Simulation summary

r2SCAN gives Pb on Ge's site at the 90° Shockley partial in germanium (Fd-3m) (Burgers vector 1/6⟨112⟩, line along ⟨110⟩, glide plane (111), core structure: glide set, with the double-period reconstruction, one defect per 16.1 Å of line) a shortest bond length of Pb at the dislocation core in the 0 charge state of 2.68 Å, a Löwdin charge on Pb at the dislocation core in charge state 0 of 0.17 e, a core-centre distance of the minimum-energy site, charge 0 of 4.2 Å and an excess Voronoi volume of its most stable site in the clean dislocation core, for charge state 0 of 7.2 %.